First-principles data

## SrGd2O4 [Pnma, #62]
harmonic phonons in HSE06 (as a correction to r2SCAN's, with PBEsol's Born charges) results
per-axis RMS thermal displacement of Sr atoms at 298 K from HSE06: 0.089 Å
mean vibration frequency ⟨ω⟩ of strontium atoms at the HSE06 level: 130 cm⁻¹

## SrCd3O4 [Cmmm, #65]
harmonic phonons in HSE06 (as a correction to r2SCAN's) results
per-axis RMS thermal displacement of Sr atoms at 298 K from HSE06: 0.074 Å
mean vibration frequency ⟨ω⟩ of strontium atoms at the HSE06 level: 164 cm⁻¹